Calculated properties

Crystal & Space group & System & Theory & Remark & Highest zone-center phonon [cm-1] \\
\hline
cubic MoNi3 & No. 223 & - & DFT-PBEsol & without LO-TO splitting & 413 \\
Ca2RhCuGa & Imm2 & at 1 GPa & DFT-PBEsol & without LO-TO splitting & 238 \\
monoclinic SnBr2I2 & No. 15 & at 1.5 GPa & rVV10 & without LO-TO splitting & 241 \\
orthorhombic InGa3AlSb5 & No. 44 & - & DFT-PBEsol & without LO-TO splitting & 321 \\
monoclinic PbBr3 & No. 12 & - & rev-vdW-DF2 & without LO-TO splitting & 212 \\
Cs3TaS2Se2 & Fmm2 & +2% biaxial strain in the (001) plane & hybrid DFT (HSE06) & without LO-TO splitting & 436 \\
rhombohedral BaMgS2O8 & No. 148 & - & PET-MAD-S 1.6+D3(BJ) (machine-learned potential) & without LO-TO splitting & 1160 \\
rhombohedral Sc2YAl2N5 & No. 160 & +1.5% biaxial strain in the (0001) plane & DFT-PBEsol & without LO-TO splitting & 678 \\
trigonal La2Rh & No. 164 & - & rev-vdW-DF2 & without LO-TO splitting & 138 \\
orthorhombic ScNbO4 (scandium niobate) & No. 30 & - & SevenNet-0 (machine-learned potential) & without LO-TO splitting & 795 \\
orthorhombic In4As3Sb & No. 25 & - & hybrid DFT (HSE06) & without LO-TO splitting & 220 \\
monoclinic H4SnP2F2 & No. 12 & -2% biaxial strain in the (001) plane & r²SCAN+D3(BJ) & without LO-TO splitting & 2491 \\
ScAgGa & P-6m2 & - & hybrid DFT (HSE06) & without LO-TO splitting & 211 \\
trigonal TiMo3S4Te4 & No. 156 & +1% uniaxial strain along [11-20] & r²SCAN+D3(BJ) & without LO-TO splitting & 429 \\
trigonal In2S (indium(I) sulfide) & No. 164 & - & hybrid DFT (HSE06) & without LO-TO splitting & 126 \\
rhombohedral Ti2Pd2GeSi & No. 160 & +2.4% biaxial strain in the (0001) plane, other dimensions held & DFT-PBEsol & without LO-TO splitting & 303 \\